[PBEsol] sodium iridate (Na2IrO3) [C2/m, no. 12], neutral Na vacancy (site 3 of 3), 36-atom simulation cell, with respect to the elemental phases: ΔE_f = 1.88 eV
[optB88-vdW] ordered Ba0.5Ca0.5F2 [R-3m, no. 166], (11-20) facet, 8.3 Å thick film: EA = 1.10 eV
[PBE] Nb2CN [R-3m, no. 166], neutral C vacancy, 28-atom simulation cell, with respect to the elemental phases (remark: doubtful: it includes the strain energy of another functional's geometry): ΔE_f = 0.70 eV
[PET-OMAD-S (machine-learned potential)] Zr5Be [R32]: bulk modulus B_0 = 92 GPa
[PBEsol] Co6Fe [R-3m, no. 166]: ΔE_f = 0.04 eV/atom
[LAK] Ga3InP2Sb2 [Cm, no. 8] (remark: doubtful: it includes the strain energy of another functional's geometry): energy of mixing ΔE_mix (reference states: In2PSb and Ga2PSb, both in space group R3m) = -7.398 meV/atom
[PBE] AlInAsSb [Pm, no. 6]: mean interatomic distance between arsenic and its 4 nearest neighbouring atoms = 2.623 Å
[PBEsol] Zn6As3BrCl2 [P31m, no. 157], (10-10) facet, 6.2 Å thick film: E_vac − E_VBM = 5.40 eV